Crystal & Space group & System & Theory & Remark & Defect formation energy [eV] \\
\hline
Ag2PbGeS4 & Ama2 & neutral Ge-on-Pb antisite, 32-atom cell, from the pure elements & AM05 & doubtful: it includes the strain energy of another functional's geometry & 0.95 \\
RhGaSb & F$\bar{4}$3m & neutral Rh-on-Sb antisite defect (Rh$_{Sb}$), 24-atom cell, from the pure elements & DFT (PBEsol) & - & 1.25 \\
Pt$_{3}$SeS$_{3}$Te$_{2}$ & P3m1 & neutral S self-interstitial (S$_{i}$), 36-atom cell, from the pure elements & rVV10 & - & 1.27 \\
YScN$_{2}$ & C2 & neutral Y-on-Sc antisite defect (Y$_{Sc}$) (site 1 of 3), 36-atom cell, from the pure elements & DFT (LDA) & doubtful: it includes the strain energy of another functional's geometry & 0.17 \\
Zn$_{13}$Al$_{2}$ & R$\bar{3}$m & neutral Zn vacancy (V$_{Zn}$) (9-fold site), 30-atom cell, Zn-rich & vdW-DF2 & doubtful: it includes the strain energy of another functional's geometry & 0.09 \\
Cr$_{2}$FeGaN & P4/mmm & neutral Cr-on-Fe antisite defect (Cr$_{Fe}$), 30-atom cell, from the pure elements & SevenNet-0 (machine-learned potential) & - & -0.46 \\
Nb4IrPd3Si4 & Pm & neutral C interstitial, 24-atom cell, from the pure elements & mBEEF & doubtful: it includes the strain energy of another functional's geometry & 1.91 \\
Y$_{6}$GaAs$_{2}$Se$_{3}$ & C2/m & neutral Y vacancy (V$_{Y}$) (next to 2 As, 1 Ga and 3 Se), 36-atom cell, from the pure elements & PET-OMAD-S (machine-learned potential) & - & 3.42 \\
ordered ZnS$_{0.5}$Te$_{0.5}$ & Cm & neutral interstitial H (H$_{i}$), 36-atom cell, from the pure elements & DFT (r2SCAN) & doubtful: it includes the strain energy of another functional's geometry & 1.80 \\
Ti$_{3}$CoPd$_{2}$ & P4/mmm & neutral Ti-on-Pd antisite defect (Ti$_{Pd}$), 24-atom cell, from the pure elements & AM05 & doubtful: it includes the strain energy of another functional's geometry & 1.38 \\
MgMo$_{2}$Si$_{2}$ & P4/mbm & neutral Mg-on-Mo antisite defect (Mg$_{Mo}$), 30-atom cell, from the pure elements & hybrid DFT (HSE06) & doubtful: it includes the strain energy of another functional's geometry & 2.41 \\
TiIrGe & P$\bar{6}$m2 & neutral Ti vacancy (V$_{Ti}$), 36-atom cell, from the pure elements & SevenNet-l3i5 (machine-learned potential) & - & 0.93 \\
HgZnSTe & I2$_{1}$2$_{1}$2$_{1}$ & neutral S self-interstitial (S$_{i}$), 32-atom cell, from the pure elements & DFT (r2SCAN) & - & 1.11 \\
YbMnSb$_{2}$ & P4/nmm & neutral Mn vacancy (V$_{Mn}$), 32-atom cell, from the pure elements & DFT (r2SCAN) & - & 0.70 \\
BaLa$_{4}$FeCu$_{4}$O$_{13}$ & P4/m & neutral La vacancy (V$_{La}$), 46-atom cell, from the pure elements & hybrid DFT (HSE06) & doubtful: it includes the strain energy of another functional's geometry & 9.60 \\
Lu$_{2}$GeSiO$_{7}$ & Cm & neutral O vacancy (V$_{O}$) (site 3 of 5), 33-atom cell, from the pure elements & BLYP+D3 & doubtful: it includes the strain energy of another functional's geometry & 3.44 \\